1. (010)-oriented Sr2Zn3O5 surface (Immm): r²SCAN IP 4.4 eV
2. (011)-oriented Al4SiC4 surface (Pnma): r²SCAN IP 4.3 eV
3. (100)-oriented CuP2 surface (P21/c): r²SCAN IP 4.2 eV
4. (100)-oriented rock-salt PbSe surface (Fm-3m): r²SCAN IP 4.6 eV
5. (114)-oriented ordered Mg0.25Cd0.75S surface (P-4m2): r²SCAN IP 6.3 eV
6. NaPd2S3 (P-3m1), (0001) surface: r²SCAN IP 4.4 eV
7. (100)-oriented K2CuF4 surface (Cmce): r²SCAN+U+rVV10 IP 5.1 eV
8. (110)-oriented NiFe2O4 surface (P4122): r²SCAN+U+rVV10 IP 5.5 eV
9. (100)-oriented Zn5In2Te8 surface (I-4m2): r²SCAN+rVV10 IP 5.4 eV
10. (001)-oriented HgCd2Te2Se surface (I-4m2): r²SCAN+rVV10 IP 5.3 eV
11. (111)-oriented cubic Lu2O3 surface: r²SCAN IP 5.7 eV
12. (201)-oriented RaTaO2N surface (P4/mmm): r²SCAN+rVV10 IP 4.3 eV
13. SrH(OH) (P21/m), (100) facet: r²SCAN IP 5.1 eV
14. (01-12)-oriented Al2CO surface (R-3m): r²SCAN IP 3.4 eV
15. MgAsSe3 (C2/m), (001) surface: r²SCAN+rVV10 IP 6.3 eV
16. (100)-oriented Hg2CdTeSe2 surface (Cmc21): r²SCAN+rVV10 IP 5.5 eV